Computed values

When bismuth tantalate (BiTaO4) (#15) is calculated with PBEsol, the ω_max(Γ) of the simulation cell is 748.3 cm-1.
When Rh5Pb (#10) is calculated with PET-OMAD-S (machine-learned potential), the ω_max(Γ) of the simulation cell is 226.2 cm-1.
We ran GFN1-xTB (tight binding) on Ge2C3 (#12) and found that its ω_max(Γ) of the simulation cell is 852.3 cm-1.
When ordered Cd0.5Hg0.5Se (#8) is calculated with r2SCAN, the ω_max(Γ) of the simulation cell is 180.9 cm-1 and the energy of mixing ΔE_mix (reference states: CdSe and HgSe, both in space group P63mc) is 4.160 meV atom⁻¹.
We ran PBEsol on zinc-blende ZnSe (F-43m) and found that its ω_max(Γ) of the simulation cell is 208.7 cm-1.
When K3NaC4N4 (#6) is calculated with r2SCAN, the ω_max(Γ) of the simulation cell is 2151 cm-1.
When RbZnI3 (#36) is calculated with HSE06, the ω_max(Γ) of the simulation cell is 191.4 cm-1.
We ran PET-OMat-S (machine-learned potential) on Cs2CoCl4F2 (#139) and found that its ω_max(Γ) of the simulation cell is 544.5 cm-1.
When A15 Mo3Al is calculated with r2SCAN, the ω_max(Γ) of the simulation cell is 353.1 cm-1, the polycrystalline Poisson's ratio ν (Hill average) is 0.271, the aggregate compressional wave velocity VP is 6.897 km s⁻¹, the transverse acoustic velocity vT in polycrystalline form is 3.868 km s⁻¹ and the Debye temperature derived from elastic moduli is 517.9 K.
We ran vdW-DF-cx on RbSnInBr6 (#149) and found that its ω_max(Γ) of the simulation cell is 179.0 cm-1.
When SiGe2 (#8) is calculated with PET-OMat-S (machine-learned potential), the ω_max(Γ) of the simulation cell is 392.2 cm-1.
We ran PBEsol on MgZnO2 (I-42d) and found that its ω_max(Γ) of the simulation cell is 539.6 cm-1.
We ran HSE06 on Li2AgSO4F (#111) and found that its ω_max(Γ) of the simulation cell is 1132 cm-1.
When lithium zinc bromide (Li2ZnBr4) (#82) is calculated with HSE06, the ω_max(Γ) of the simulation cell is 320.4 cm-1.
When NaZnBN2 (#119) is calculated with PBEsol, the ω_max(Γ) of the simulation cell is 1709 cm-1.
When K4Li4SeSTe2 (I4mm) is calculated with r2SCAN, the ω_max(Γ) of the simulation cell is 389.1 cm-1 and the energy of mixing ΔE_mix (reference states: K2Li2SeTe and K2Li2STe, both in space group P4mm) is -0.079 meV atom⁻¹.